First-principles data

InAl3PBi3 (Pmm2) | DFT-HSE06 | density of states within about 0.2 eV of the Fermi level: 0.013 states/eV per atom
SnTi$_3$C$_2$Se$_2$ (P3m1), at 4 GPa | SCAN | density of states within about 0.2 eV of the Fermi level: 0.371 states/eV per atom
ScCuAl$_4$Ge$_2$ (R$\bar{3}$m), +1.2% shear strain between [0001] and [11-20] | AM05 | density of states within about 0.2 eV of the Fermi level: 0.195 states/eV per atom
V$_2$CrFe (Fm$\bar{3}$m), +4.5% shear strain between [110] and [001] | AM05 | density of states within about 0.2 eV of the Fermi level: 0.494 states/eV per atom | mean Fermi velocity: 2.716 10⁵ m/s
Hf$_2$CrZn (P4/mmm) | AM05 | density of states within about 0.2 eV of the Fermi level: 0.988 states/eV per atom | mean Fermi velocity: 3.035 10⁵ m/s
Nb$_7$Mo (P4/mmm) | vdW-DF-C09 | density of states within about 0.2 eV of the Fermi level: 1.281 states/eV per atom
Am$_4$AsP$_3$ (Pm$\bar{3}$m) | DFT-PBEsol (remark: doubtful) | density of states within about 0.2 eV of the Fermi level: 1.592 states/eV per atom
Sb2AsBi (I-42d) | WC (remark: doubtful) | density of states within about 0.2 eV of the Fermi level: 0.596 states/eV per atom
HfTa2S2Se4 (P3m1), +4.5% biaxial strain in the (0001) plane | rev-vdW-DF2 | density of states within about 0.2 eV of the Fermi level: 0.713 states/eV per atom | energy relative to the unstrained cell: 52.10 meV/atom | mean in-plane stress, positive in tension: 7.668 GPa
ScTi$_4$Al$_5$ (P4/mmm), on the lattice of ScTi4In5 | MS0 | density of states within about 0.2 eV of the Fermi level: 0.643 states/eV per atom | spin polarisation near the Fermi level: -1.32 % | largest spin moment on one atom: 0.891 μB
CoPd$_3$ (Cmmm) | PBEsol+SOC | density of states within about 0.2 eV of the Fermi level: 1.402 states/eV per atom | largest spin moment on one atom: 2.045 μB | largest orbital moment on one atom, in size: 0.129 μB [measured: CoPd3 (phase not stated): ordered moment = 1.92 μB (for Co, neutron diffraction)]
Zr$_2$C (P$\bar{3}$m1) | DFT (LDA) | density of states within about 0.2 eV of the Fermi level: 0.738 states/eV per atom | mean Fermi velocity: 2.814 10⁵ m/s